Simulation summary

Task: estimate the DFT-r2SCAN result for a single Cl atom inserted into amorphous Ta4N (in one cell, at the highest saddle of the easiest endless path, with nearby atoms Ta 2.26, Ta 2.26, Ta 2.40, Ta 2.44 Å away) (remark: a learned potential made the glass).
Answer: Cl imaginary frequency, lowest of 3 modes, frozen-host approximation 163 cm-1, median of the three chlorine vibration frequencies in the frozen-host approximation 309 cm-1 and ν_max of the three Cl modes (host fixed) 523 cm-1